First-principles data

| formula | symmetry | system | method | lattice constant a [Å] | lattice constant c [Å] | density [g/cm³] | mean distance to the nearest neighbour [Å] | shortest distance from O to its first shell of neighbours [Å] | longest distance from O to its first shell of neighbours [Å] |
|---|---|---|---|---|---|---|---|---|---|
| tetragonal SrCaGaTaO6 | I-4 | (001) biaxial strain, ε = +2.4% | r²SCAN | 5.629 | 7.784 | 6.388 | 2.085 | 1.926 | 2.040 |